{"compound": "a-Ga2O3", "system": "Ga atom (bonded to 6 O; to 5 O without the defect; 3.78 Å from the defect) at an O vacancy holding two H (charge 0; as two H on metals; the missing O was bonded to 3 Ga; nearest metals Ga at 1.7 Å, Ga at 1.9 Å, Ga at 2.1 Å, Ga at 2.9 Å and Ga at 3.2 Å)", "method": "DFT (r2SCAN)", "remark": "such values missed their lab check; a learned potential made the glass", "gallium-71 quadrupolar coupling C_Q [MHz]": 22.0, "quadrupolar asymmetry parameter ηQ": 0.11}